Calculated properties

HSE06 gives Zn2GaPN4 (Pmn21, #31) a hole mass (harmonic mean over directions) of 1.043 m_e, a shear modulus (Hill average) of 109.2 GPa, a Young's modulus (Hill average) of 276.6 GPa, a Poisson's ratio (Hill average) of 0.266, a longitudinal speed of sound in a polycrystal of 7.816 km/s and a transverse speed of sound in a polycrystal of 4.414 km/s. r²SCAN gives the (001) surface of AgAuTe (C2/m) (11.1 Å film) a calculated band gap of 0.20 eV. LDA predicts that Sn substituting for As in Ga4AsSb3 (I-42m) (1 in 4) has a calculated gap between filled and empty levels of 0.000 eV. HISS predicts that the TiTa2Ru5Al2(110) surface (P4/mmm, #123) (8.7 Å thin film) has a density of states within about 0.2 eV of the Fermi level of 0.446 states/eV per atom.